CuDy3O [Cmcm, no. 63] / r2SCAN / phonon-limited resistivity at 300 K along the best direction in r2SCAN, with any correction for spin-orbit coupling: 50.56 μΩ cm
Cd2CuZr [I4/mmm, no. 139] / r2SCAN / phonon-limited resistivity at 300 K along the best direction in r2SCAN, with any correction for spin-orbit coupling: 23.16 μΩ cm
ZrNbAl6 [P4/mmm] / r2SCAN / phonon-limited resistivity at 300 K along the best direction in r2SCAN, with any correction for spin-orbit coupling: 16.23 μΩ cm
NaCl-type LaO / r2SCAN / phonon-limited resistivity at 300 K along the best direction in r2SCAN, with any correction for spin-orbit coupling: 32.23 μΩ cm